Calculations on a C dangling bond (backed by three C, a C on a Si site of the top layer) with added NH2 near the interface of SiO2 on the polar faces of 4H-SiC (model 4) (1.1 Å deep in 4H-SiC, interface 1, Si-face (0001) 4H-SiC/SiO₂) with DFT-HSE06 (remark: one site in one model; the defect moves or rebonds away from this site; a broken-symmetry spin state; its depth differs with its charge) yield a net magnetic moment (spin only) in charge state +2 of 0.00 Bohr magnetons and a highest Hirshfeld atomic spin density, on C, q = +2 of -0.21 Bohr magnetons.

With DFT-HSE06, we obtain for a Ga dangling bond with three N back-bonds plus an added Cl atom near the interface between SiO₂ and the polar faces of GaN (0.6 Å inside GaN from interface 1, SiO₂/GaN on the (0001) Ga face) (remark: one site in one model; the passivant also bonds to other atoms) a net magnetic moment (spin only) in charge state +2 of 0.00 Bohr magnetons, a shortest bond distance from the Cl atom, to a neighbouring N, charge state +2 of 1.806 Å and an intrinsic atomic orbital charge, Cl atom, q = +2 of 0.31 e.